Crystal	Symmetry	Functional	Remark	Result
Sr16RuSi7O32	P1, no. 1	r2SCAN0	-	maximum atomic magnetic moment μ_max 0.94 μB; μ_0M_s 0.03 T
Sc3S	Cmcm, no. 63	DFT (r2SCAN)	the magnetic order is undecided	maximum atomic magnetic moment μ_max 0.16 μB; μ_0M_s 0.00 T; abs((N_↑ − N_↓)/(N_↑ + N_↓)) at EF 0.00 %; magnetic energy difference ΔE = E_other − EFM (lowest-energy other order) -2 meV per magnetic atom